First-principles data

crystal & space group & case & method & remark & result \\
\hline
reaction Si$_{3}$H$_{8}$* → SiH$_{3}$SiH$_{2}$SiH$_{2}$* + H* on Si-terminated tetragonal MoSi$_{2}$(112) precovered with 4.0 N(CH$_{3}$)$_{2}$ per nm² & - & lateral cell area: 1.24 nm² & harmonic transition-state theory on RPBE//rev-vdW-DF2 & the reactant is unbound in this method, so this means little & log10 of the forward rate constant in s⁻¹ (200 °C) -2.9; log10 of the forward rate constant in s⁻¹ (300 °C) -0.2; log10 of the forward rate constant in s⁻¹ (400 °C) 1.6 \\
Ga dangling bond (backed by two As and one O) with added SH near the interface of Al2O3 on cation-terminated In0.5Ga0.5As(001) & - & 0.3 Å from interface 2 on the In$_{0.5}$Ga$_{0.5}$As side, bottom cation-terminated In$_{0.5}$Ga$_{0.5}$As(001) surface in contact with Al$_{2}$O$_{3}$ & HSE06 & one site in one model; the passivant also bonds to other atoms & net spin moment (charge state -1) 1 μB; largest Hirshfeld spin of one atom, on In (charge state -1) 0.32 μB \\
the reaction MoOF4* + H* → MoOF3* + HF* on Mo(110) precovered with 10.7 H per nm² & - & 1.12 nm² cell & rev-vdW-DF2 & this method missed its lab check on clean surfaces' barriers; the barrier may be too high, as the path starts above the reactants' lowest state; the barrier may be too low, as DFT didn't follow the whole path & activation barrier from the separately adsorbed reactants 1.68 eV \\
CH$_{3}$CH$_{2}$I(ads) → CH$_{2}$CH$_{2}$I(ads) + H(ads) on Me-amd-precovered (2.5 nm⁻²) Ir(111) & - & 1.61 nm² cell, Me-amd: N,N'-dimethylacetamidinate & harmonic transition-state theory on RPBE//rev-vdW-DF2 & the reactant is unbound in this method, so this means little & log10 of the forward rate constant in s⁻¹ (200 °C) 3.7; log10 of the forward rate constant in s⁻¹ (300 °C) 5.2; log10 of the forward rate constant in s⁻¹ (400 °C) 6.3 \\
hexagonal lanthana & P$\bar{3}$m1 & fluorine atom occupying an oxygen lattice site complexed with an yttrium atom occupying a lanthanum lattice site ($\mathrm{F_{O}}$–$\mathrm{Y_{La}}$), most stable configuration of each charge state & r2SCAN & not checked against measurements & lowest principal value of the elastic dipole (positive if it expands the crystal) (charge +1, Fermi level at the valence band top) -4.7 eV; middle principal value of the elastic dipole (positive if it expands the crystal) (charge +1, Fermi level at the valence band top) -4.0 eV; highest principal value of the elastic dipole (positive if it expands the crystal) (charge +1, Fermi level at the valence band top) -2.2 eV \\
bare, unpassivated (110) GaAs & - & N atom (in NH2; bonded to 2 H, and to Ga of the surface) of the adsorbed product of the step NH3 → NH2* + H* (NH3 dissociates at a bond to H), at a coverage of 0.74/nm² & HSE06 ΔSCF on r2SCAN+rVV10 geometries & its lab check passed, but had no case like this; the product may have lower forms & core-level N 1s binding energy (from the vacuum level of the adsorbate-free surface, calibrated to one measured line) 401.82 eV \\
a C vacancy near the interface of SiO2 on 4H-SiC(1-100) & - & 5.6 Å into the 4H-SiC from interface 2, at a site bonded to 4 Si & HSE06 & one site in one model; shallow levels aren't counted & stable charge with the Fermi level at the VBM of 4H-SiC 2 e; stable charge with the Fermi level at the CBM of 4H-SiC -2 e \\
gaseous BCl2(hmds) & - & name: (bis(trimethylsilyl)amino)dichloroborane & r2SCAN-D4//ωB97X-D3(BJ) & not checked against measurements; the ion is at best metastable & anion vertical detachment energy 1.64 eV \\
bare tetragonal SrTiO3(001), TiO2-ended & - & ordered monolayer of the amine C12H27N (R-NH2 → RNH2*, R = dodecyl), 4.95 molecules per nm², 3 per cell & r2SCAN+rVV10 on rev-vdW-DF2 geometries & not checked against measurements & reaction energy per molecule (from the uncoated surface and the gas, negative if favourable) -2.07 eV \\
amorphous In-Ga-Zn oxide (In:Ga:Zn = 1:2:1) & - & O atom (bonded to 2 In and 1 Ga at 1.79 to 2.25 Å), defect-free, quenched sample 5 & LAK on r2SCAN geometries & such values missed their lab check; a learned potential made the glass & quadrupole coupling C_Q of ¹⁷O 4.37 MHz \\
SiHCl$_{2}$* on Si-terminated TaSi$_{2}$(10$\bar{1}$2) precovered by N(CH$_{3}$)$_{2}$* at 3.9 nm⁻² & - & lateral cell area: 1.53 nm² & RPBE//rev-vdW-DF2 & the same calculation in rev-vdW-DF2 missed its lab check on clean surfaces; the layer rearranges into a higher form than its reference, and a lower one may exist; an adsorbed state may be short-lived & change in adsorption energy from the clean surface (positive if weaker) 1.49 eV \\
wurtzite GaN & P63mc & B on Ga's site next to Fe on Ga's site, charge 0, C1 symmetry, local vibrational mode: the 5th highest of 7, in a phonon gap & r2SCAN & - & share of the mode's kinetic energy (on the defect's B) 0.22; share of the mode's kinetic energy (on an N 1.65 Å from the defect's B) 0.20; share of the mode's kinetic energy (on an N 1.66 Å from the defect's B) 0.16; share of the mode's kinetic energy (on an N 1.67 Å from the defect's B) 0.13; share of the mode's kinetic energy (on an N 1.68 Å from the defect's B) 0.10; share of the mode's kinetic energy (on a nearby Fe) 0.04 \\
pristine monoclinic HfO$_{2}$(001) & - & surface Hf atom (bonded to 5 O, and to F of the adsorbate; 0.9 Å below the adsorbate-free surface's top heavy atom) beside intact adsorbed SF6, at a coverage of 0.95/nm² & r2SCAN ΔSCF on r2SCAN+rVV10 geometries & its lab check passed, but had no case like this; the surface is metastable, as it has a lower form; its calibration, in a metal, may not carry over; less sure for a transition metal in a compound & core-level Hf 4f7/2 binding energy (from the vacuum level of the adsorbate-free surface, calibrated to one measured line) 22.22 eV \\
one additional H atom incorporated in an amorphous Ta$_{75}$Si$_{25}$ matrix & - & in one simulation cell, at the energetically most favorable site, 1.99, 2.02, 2.07 and 2.11 Å from neighboring Ta atoms & r2SCAN & a learned potential made the glass & vibrational frequency of H in the fixed host (lowest of three modes) 939 cm⁻¹; vibrational frequency of H in the fixed host (middle of three modes) 1032 cm⁻¹; vibrational frequency of H in the fixed host (highest of three modes) 1129 cm⁻¹ \\
wurtzite AlN alloyed with Y at 8.33% of the cation sites & - & (0001) film, biaxial strain ε = +3%, one Al$_{44}$Y$_{4}$N$_{48}$ quasirandom cell, lowest-lying unconstrained +P to −P path found, 48 f.u. & HSE06 on r2SCAN+rVV10 geometries & not checked against measurements & switching barrier 59.7 meV per formula unit \\
cubic Sc2O3 & Ia-3 & F on O's site next to F on O's site, in its lowest form at each charge & r2SCAN & the pair may not be bound; not checked against measurements & relaxation volume (charge +2, Fermi level at the valence band top) 3.1 Å³; relaxation volume (charge +2, Fermi level at the conduction band bottom) 5.7 Å³; slope of the formation energy with tensile biaxial strain in the (001) plane (charge +2, Fermi level at the valence band top, minimum over orientations) -47 meV/%; slope of the formation energy with tensile biaxial strain in the (001) plane (charge +2, Fermi level at the valence band top, maximum over orientations) -31 meV/%; slope of the formation energy with tensile strain under uniaxial stress along [110] (charge +2, Fermi level at the valence band top, minimum over orientations) -26 meV/%; slope of the formation energy with tensile strain under uniaxial stress along [110] (charge +2, Fermi level at the valence band top, maximum over orientations) -3 meV/% \\